## tetragonal ordered TaIn0.5Al0.5 (space group I-4m2), on the lattice of Zr2InAl
WC results
average DOS within approximately ±0.2 eV of the Fermi level: 0.790 states/eV per atom
mean magnitude of the group velocity on the Fermi surface: 3.627 10⁵ m/s

## CaPbN2 (space group I-42d)
mTASK results
hole effective mass mh* harmonically averaged over directions: 1.570 m₀